[r²SCAN+rVV10 with PBEsol's Born charges and ε∞] (Na, F) co-substituted perovskite BaZrO3 (1 Na on Ba sites and 1 F on O sites per 8 formula units), lowest-energy configuration found, zero stress, Amm2, pseudocubic axes a ≤ b ≤ c, single domain at 0 K, clamped strain (remark: this method missed its lab check; a very soft mode makes the permittivity uncertain along one axis): mean static permittivity = 59.2, static permittivity along a = 59.1, static permittivity along b = 59.1, static permittivity along c = 59.3
[rev-vdW-DF2] dmap adsorbed on Al/Ni-terminated NiAl(110) precovered with 2.4 dmap per nm², 1.64 nm² cell, dmap: 1-dimethylamino-2-propoxide (remark: the layer rearranges into a higher form than its reference, and a lower one may exist; the layer has a lower arrangement that the search missed): shortest bond from adsorbate O to surface Al = 1.80 Å, longest C-C bond length within the adsorbate = 1.56 Å, C-O bond length within the adsorbate = 1.42 Å, longest C-N bond length within the adsorbate = 1.47 Å
[HSE06 hybrid DFT] monoclinic ZrO2 (P21/c), Sc on Zr's site next to a vacancy of O, charge +2, spin 1/2, on the O site with 3 Zr at a mean 2.09 Å, about C1 symmetry, nucleus: Zr with 7 O at 2.05 to 2.36 Å, 2.36 Å from the atom with the most spin (remark: the isotropic part is numerically unsure by about 3 MHz; the isotropic part lacks core polarization): isotropic ⁹¹Zr hyperfine coupling a = 8.00 MHz
[ωB97M-V/SMD//B3LYP-D4] the aqueous reaction H2O2 + Ge(OH)(OGeOH) → Ge(OH)(OOH) + Ge(OH)2, undissociated molecules at 1 mol/L in pure water, no explicit solvent (remark: checked against only a few measurements): Gibbs energy of reaction at 25 °C = 3.7 kJ/mol, electronic energy of reaction = 6.3 kJ/mol
[LAK with a full core hole on r²SCAN geometries] a-InZnO (In:Zn = 5:1), O atom (neighbours In at 2.11 Å (which has 5 O), In at 2.13 Å (6 O), In at 2.30 Å (5 O), In at 2.38 Å (6 O); 1.7 Å from the defect) at an O vacancy (charge +2; the missing O was bonded to 3 In; nearest metals In at 2.0 Å, In at 2.3 Å, In at 2.7 Å, In at 3.2 Å and In at 3.3 Å), 1 eV broadening applied, energy calibrant: measured ZnO peak (remark: such values missed their lab check; a learned potential made the glass): onset of the O K-edge absorption (where the cross-section reaches 0.25 Mb) = 531.35 eV, centroid of the O K-edge absorption (over 528 to 548 eV) = 537.99 eV, peak energy of the O K-edge absorption (1st of 4 peaks) = 532.8 eV, peak energy of the O K-edge absorption (2nd of 4 peaks) = 537.6 eV, peak energy of the O K-edge absorption (3rd of 4 peaks) = 540.6 eV, peak energy of the O K-edge absorption (4th of 4 peaks) = 545.6 eV
[RPBE] isolated titanium adatom on the (111) surface of nickel subjected to 1.5% tensile biaxial strain: distance to the nearest Ni atom (at its lowest site) = 2.22 Å, height above the clean surface's outermost atom (at its lowest site) = 1.59 Å, Bader charge (at its lowest site) = 1.04 e, magnitude of its Hirshfeld spin moment (at its lowest site) = 0.40 μB, energy in the hcp hollow less that in the fcc hollow = -0.101 eV
[BEEF-vdW on rev-vdW-DF2 geometries] uncovered (10-10) surface of hexagonal wurtzite-type ZnO, ordered monolayer of the phosphonic acid C6H7O3P (R-PO(OH)2 → RPO3H* + H*, R = phenyl, H* on a surface anion), 2.39 molecules/nm², 2 per cell (remark: not checked against measurements; protons moved, so the layer isn't quite the equation's product): reaction energy per molecule (from the uncoated surface and the gas, negative if favourable) = -3.21 eV
[HSE06 hybrid DFT] hexagonal lanthanum oxide, nearest-neighbor Hf_La–V_O pair, charge -3, spin 1, on the O site with 4 La at a mean 2.39 Å, about Cs symmetry, nucleus: La with 7 O at 2.36 to 2.79 Å, 3.69 Å from the atom with the most spin (remark: the ground state is unsure): net spin on the atom (in its Voronoi cell) = 0.140 electrons, net s spin on the atom (in its PAW sphere) = 0.003 electrons, net p spin on the atom (in its PAW sphere) = 0.008 electrons, net d spin on the atom (in its PAW sphere) = 0.036 electrons, net f spin on the atom (in its PAW sphere) = 0.017 electrons
[r²SCAN+rVV10] bare Ge(100), with buckled dimers (p(2×2)), band of the rock of CH3 bonded to N (the highest in wavenumber of 4 such; one mode per cell) at the reacting site after the step SiMe3(NMe2) → SiMe3* + NMe2*, 1.3 nm² cell (remark: the product may have lower forms): share of the named motion in the band = 68 %
[r²SCAN on HSE06 geometries] rutile (titanium dioxide), Co_Ti center, charge +1, spin 1, about C1 symmetry, nucleus: Co with 6 O at 1.81 to 1.92 Å, part of the defect, 1.81 Å from the atom with the most spin (remark: not checked against measurements; this charge is never the stable one): quadrupole coupling eQVzz/h of ⁵⁹Co = -70.3 MHz
[HSE06 hybrid DFT] V on Si's site with added H near the interface of nitrided SiO2 on the polar faces of 4H-SiC, 3.1 Å deep on the 4H-SiC side of interface 1, nitrided SiO2/Si-face 4H-SiC(0001) (remark: one site in one model; not checked against measurements): binding energy (positive if bound) relative to a free H atom (charge +1 before and after) = 2.06 eV, binding energy (positive if bound) relative to a free H atom (charge 0 before and after) = 1.51 eV, binding energy (positive if bound) relative to a free H atom (charge -1 before and after) = 0.96 eV, binding energy (positive if bound) relative to a free H atom (Fermi level at the VBM of 4H-SiC) = 2.74 eV, binding energy (positive if bound) relative to a free H atom (Fermi level at mid-gap of 4H-SiC) = 1.51 eV, binding energy (positive if bound) relative to a free H atom (Fermi level at the CBM of 4H-SiC) = 1.77 eV
[LAK on r²SCAN geometries] a-InGaO (In:Ga = 1:2), O atom (bonded to 2 In and 1 Ga at 1.89 to 2.11 Å), defect-free, melt-quenched sample 3 (remark: such values missed their lab check; a learned potential made the glass): quadrupole coupling C_Q of ¹⁷O = 2.92 MHz
[PBE0-D3(BJ) on r²SCAN+rVV10 geometries] In2O3 glass, reaction In-O + H2S → In-SH + H-O of one molecule with one In-O bond, one typical reaction site, bond length 2.1 Å, first shell of the attacked In: 5 O, of the leaving O: 4 In at 99°, 106° and 126° to the bond (remark: barely checked against measurements; a learned potential made the glass; other bonds change too; probably about 0.2 eV too low, to judge by coupled cluster on molecules; the search is unsure in glasses with a metal): activation barrier (from the molecule's lowest state beside the bond) = 0.18 eV
[HSE06 hybrid DFT] cubic yttrium oxide (Ia-3), nearest-neighbor Ca_Y–V_O pair, lowest-energy structure taken separately for each charge (remark: the supercell may bias an open shell's anisotropy; not checked against measurements): transition level above the valence band top at a hydrostatic volume change of -1.5% (0/-1) = 4.651 eV, transition level above the valence band top at a hydrostatic volume change of +1.5% (0/-1) = 4.598 eV, transition level above the valence band top at -2% biaxial strain in the (001) plane in the most favourable orientation (0/-1) = 4.621 eV, transition level above the valence band top at +2% biaxial strain in the (001) plane in the most favourable orientation (0/-1) = 4.528 eV, transition level above the valence band top at -1% strain under uniaxial stress along [110] in the most favourable orientation (0/-1) = 4.619 eV, transition level above the valence band top at +1% strain under uniaxial stress along [110] in the most favourable orientation (0/-1) = 4.597 eV
[optB88-vdW on rev-vdW-DF2 geometries] bare (100) surface of TiN, ordered monolayer of the carboxylic acid C7HF5O2 (R-COOH → RCOO* + ½ H2, R = pentafluorophenyl), 2.8 molecules/nm², 1 per cell (remark: not checked against measurements; noisy by about 0.05 eV): work function of the uncoated surface = 3.20 eV
[LAK on r²SCAN geometries] a-InGaZnO4 (cooling rate 3 K/ps), O atom (bonded to 2 In, 1 Ga and 1 Zn; 3.03 Å from the defect) at interstitial H (charge +1; as a hydroxyl; nearest metals Zn at 2.3 Å, Zn at 2.4 Å, Zn at 2.5 Å, Ga at 2.6 Å and In at 2.9 Å) (remark: such values missed their lab check; a learned potential made the glass; includes a lasting rearrangement of the glass): quadrupole coupling C_Q of ¹⁷O = 3.01 MHz
[rev-vdW-DF2] the reaction AlH3(N(CH3)3)* → AlH3* + N(CH3)3* on Mo(110) precovered with 3.6 N(CH3)2 per nm², 1.12 nm² cell (remark: this method missed its lab check on clean surfaces' barriers; the layer rearranges into a higher form than its reference, and a lower one may exist; no saddle, and the path may rise further): energy of the proposed path's top relative to the gas-phase reactant = -0.62 eV
[r2SCAN meta-GGA] interstitial Sb in amorphous La2O3, charge q = +5, EF − E_VBM = Eg/2, mean of the per-cell minimum-energy sites (remark: not checked against measurements; a learned potential made the glass; charge or spin leaves the guest in some cells; an electronic state is unsure; the glass settled further in some cells): solution energy (against bulk Sb) = 1.77 eV, solution energy (against a free Sb atom) = -0.77 eV
[ωB97X-D3(BJ)] product complex of the gas-phase reaction Hf(CH3)2Cp2 + Si(NH2)4 → Hf(CH3)2(NH2)Cp + Si(NH2)3(cyclo[CHCHCHCHCH]), singlet; second reactant: a molecular model of an amino group; surface modeled: silicon nitride: entropy at 298 K and 1 bar relative to the separated reactants = -154.4 J/(mol K), Hf-N distance (additional bond between the two reactants) = 2.47 Å, Hf-N Mayer bond order (additional bond between the two reactants) = 0.35, total Hirshfeld charge on the first reactant's atoms = -0.08 e
[r²SCAN+rVV10] single Pd adatom at a densely packed step edge of Al(100): energy at the step's foot relative to the terrace = -0.307 eV
[r2SCAN meta-GGA] P substituting for Al at the coincidence interface of RuAl(110) with Ta-terminated WC-type TaN(0001), most open Al site substituted (one solute per 1.51 nm²), 6:10 commensurate cells, misorientation 24.7°, TaN strains 1.6% and -0.5% (remark: not checked against measurements; an idealized interface, with no sites tried inside the TaN): segregation energy from a substitutional site in bulk RuAl (negative if bound) = 0.29 eV
[ωB97X-D3(BJ)] gas-phase abstraction from the scandium complex Sc(N(CH3)2)3 by O, yielding Sc(CH3NCH2)(N(CH3)2)2 and OH: reaction entropy at 298 K and 1 bar = 36.7 J/(mol K), zero-point contribution to the reaction enthalpy = -12.0 kJ/mol
[r2SCAN meta-GGA] Pt at the (11-21)[1-100] symmetric tilt grain boundary in hcp Ru, most stable site, one solute atom per 0.84 nm²: shortest Pt-Ru distance from the solute = 2.62 Å, Bader charge of the Pt solute = -0.59 e, Hirshfeld magnetic moment of the Pt solute = 0.00 μB, Voronoi volume of the Pt solute = 14.1 Å³
[rev-vdW-DF2] CH3CH(CH3)OH adsorbed on Rh(111) precovered with 1.9 acac per nm², 1.57 nm² cell, acac: acetylacetonate: net Bader charge on the adsorbate = 0.08 e, work function change on adsorption = -0.30 eV, highest harmonic wavenumber of the adsorbate = 3017 cm-1
[PBE0-D3(BJ)//ωB97X-D3(BJ)] gas-phase dissociative ionization e⁻ + Co(EtCp)F → CoF⁺ + EtCp + 2 e⁻ (remark: not checked against measurements): thermochemical threshold energy at 0 K = 12.14 eV
[PBEsol ΔSCF on HSE06 geometries] Si3N4/Al0.25Ga0.75N structure with polar interfaces, N atom (bonded to 2 Al at 1.84 to 1.94 Å and 2 Ga at 1.90 to 1.91 Å; 4.6 Å from the defect's centre; 1.3 Å into the Al0.25Ga0.75N from the interface at the N face (000-1) of Al0.25Ga0.75N) at an N vacancy (charge +3; 5.8 Å into the Al0.25Ga0.75N from the interface at the N face (000-1) of Al0.25Ga0.75N) in a stack (remark: atoms' shifts narrowly missed their lab check; one small model of the interface): core-level N 1s binding-energy shift (relative to the mean line inside the Al0.25Ga0.75N without the defect) = 0.66 eV, initial-state part of the N 1s shift (relative to the mean line inside the Al0.25Ga0.75N without the defect) = 0.44 eV, final-state (screening) part of the N 1s shift (relative to the mean line inside the Al0.25Ga0.75N without the defect) = 0.22 eV
[HSE06 on r²SCAN geometries] a-In–Ga–Zn–O with cation ratio In:Ga:Zn = 1:2:1, Zn atom (bonded to 5 O; to 4 O without the defect; 3.43 Å from the defect) at interstitial H (charge +1; as a hydroxyl; nearest metals Ga at 2.4 Å, Ga at 2.8 Å, Ga at 2.8 Å, Zn at 2.8 Å and Ga at 2.9 Å) (remark: such values missed their lab check; a learned potential made the glass; includes a lasting rearrangement of the glass): quadrupole coupling C_Q of ⁶⁷Zn = 27.0 MHz
[HSE06 on r²SCAN+rVV10 geometries] (La, Al) co-substituted perovskite BaTiO3 (1 La on Ba sites and 1 Al on Ti sites per 8 formula units), one special quasirandom structure, stress-free, space group R3m (remark: not checked against measurements): computed band gap = 3.60 eV
[r2SCAN meta-GGA] indium phosphide (InP) (F-43m), ordered Si-for-In substitution (1 per 8 In sites), neutral In7SiP8 supercell, space group F-43m, uniaxial tension along [111], all other stress components relaxed (remark: not checked against measurements; earlier instabilities weren't tested): ideal tensile strength (first peak of the true stress) = 11.5 GPa, engineering tensile strain at the peak stress = 17.5 %, change in the ideal tensile strength from the pure host's = -8.9 %
[rev-vdW-DF2] SiO2(101) (α-cristobalite, 4.9 single silanols/nm²), band of the O-H stretch of weakly hydrogen-bonded OH bonded to Si (one mode per cell) at the reacting site after the step Hf-O-H* + SiMe3(NMe2) → Hf-O-SiMe3* + HNMe2 (earlier: HfCl4 binds at O-H and loses Cl as HCl, then H2O replaces the grafted group's Cl with OH, releasing HCl (three times)), slab model with a cell area of 1.6 nm² (remark: such values missed their lab check in r2SCAN+rVV10; another conformer than in r2SCAN+rVV10; the product may have lower forms): harmonic wavenumber = 3544 cm-1
[DD-PBE0 on HSE06 geometries] alpha-quartz GeO2 (P3121), N on O's site next to Y on Ge's site, charge +1, spin 1/2, about C1 symmetry, nucleus: N with 1 O at 1.33 Å, 1 Ge at 1.89 Å and 1 Y at 2.37 Å, part of the defect and with the most spin (remark: a lower, rearranged state exists): isotropic ¹⁴N hyperfine coupling a = 33.0 MHz, axial ¹⁴N hyperfine coupling b (A∥ = a + 2b) = 36.4 MHz, net spin on the atom (in its Voronoi cell) = 0.703 electrons
[LAK on r²SCAN geometries] a-InGaO (In:Ga = 1:1), O atom (bonded to 1 In and 3 Ga at 1.85 to 2.42 Å), defect-free, melt-quenched sample 5 (remark: such values missed their lab check; a learned potential made the glass): quadrupole coupling C_Q of ¹⁷O = 3.32 MHz